Cd6S5Te (R3); HSE06; lattice parameter a: 7.354 Å; lattice parameter c: 20.75 Å; density: 4.933 g/cm3; average nearest-neighbor distance: 2.573 Å; shortest bond length from Cd to its first coordination sphere: 2.536 Å; maximum distance from Cd to its first-shell neighbors: 2.788 Å